[BEEF-vdW] GaIr4La2Si3 (C222), substitutional Ca on the La site, 1 in 6: average DOS within approximately ±0.4 eV of the Fermi level = 0.522 states/eV per atom
[DFT (r2SCAN)] CaSi3Zn4 (P4/mmm): average DOS within approximately ±0.4 eV of the Fermi level = 0.182 states/eV per atom
[DFT (r2SCAN)] L12 CrPt3 (Pm-3m), Sb substituting for Cr, 1 in 8: average DOS within approximately ±0.4 eV of the Fermi level = 1.053 states/eV per atom, degree of spin polarisation around EF = 48.81 %, maximum local spin moment = 3.273 Bohr magnetons
[BLYP] Au3GeLa (P1), substitutional Sb on the Ge site, 1 in 7: average DOS within approximately ±0.4 eV of the Fermi level = 0.451 states/eV per atom
[rev-vdW-DF2] ZrClBr2 (Cmcm): average DOS within approximately ±0.4 eV of the Fermi level = 0.690 states/eV per atom
[v2-sregTM] CoNiSb2Zr2 (Fdd2): average DOS within approximately ±0.4 eV of the Fermi level = 0.472 states/eV per atom
[DFT (PBEsol)] Bi2Sb3TeY6 (C2/m), neutral native Y interstitial, 36-atom cell: average DOS within approximately ±0.4 eV of the Fermi level = 0.379 states/eV per atom
[rev-vdW-DF2] Ag2SbSn (P21/m), neutral H interstitial defect, 32-atom cell: average DOS within approximately ±0.4 eV of the Fermi level = 0.365 states/eV per atom
[DFT (PBEsol)] Cr5MnRh6 (Cmmm) (remark: not the ground state; doubtful): average DOS within approximately ±0.4 eV of the Fermi level = 1.058 states/eV per atom, degree of spin polarisation around EF = 17.18 %, maximum local spin moment = 2.567 Bohr magnetons
[r2SCAN+SOC] Mo4TaW3 (Pmmm), substitutional vanadium on the Mo site (next to 8 W), 1 in 16: average DOS within approximately ±0.4 eV of the Fermi level = 0.435 states/eV per atom
[GFN1-xTB (tight binding)] MoSSe3Ti (P-6m2), substitutional Sb on the Ti site, 1 in 6 (remark: doubtful: it relaxed to a cell whose proportions differ from the given one's by over 8%): average DOS within approximately ±0.4 eV of the Fermi level = 0.598 states/eV per atom
[vdW-DF-C09] MgNb3O8 (Cm): average DOS within approximately ±0.4 eV of the Fermi level = 0.242 states/eV per atom